- reactant adduct of the vapor-phase abstraction step Zn(CH3)2 + OH → Zn(CH2)(CH3) + H2O, total electron spin 1/2: r2SCAN-D4//ωB97X-D3(BJ) (remark: not checked against measurements) ΔH_298 with respect to the isolated reactants -148.0 kJ/mol
- reactant complex of the gas-phase protolysis Ir(C2H4)2Cp + HCOOH → Ir(C2H4)2(HCOO) + CpH, multiplicity: singlet: ωB97M-V//ωB97X-D3(BJ) (remark: not checked against measurements) ΔH_298 with respect to the isolated reactants -40.0 kJ/mol